Q: What does HSE06 give for interstitial H near the interface of nitrided SiO2 on 4H-SiC(11-20) (3.8 Å into the amorphous SiO2 from interface 2, bonded to 1 N at charge +1, bonded to 1 Si at charge -1, Fermi level at the VBM of 4H-SiC, against H2 molecules) (remark: one site in one model; not checked against measurements)?
A: The defect formation energy in charge state 0 is 2.39 eV and the defect formation energy in charge state -1 is 3.57 eV.

Q: What does r2SCAN+rVV10//rev-vdW-DF2 give for CH2C(O)CHCCHC on Rh(111) (remark: the same calculation in rev-vdW-DF2 missed its lab check; the slab's lower magnetic state isn't used)?
A: The E_form (ref. CH4(g), H2O(g), H2(g)) is 6.55 eV.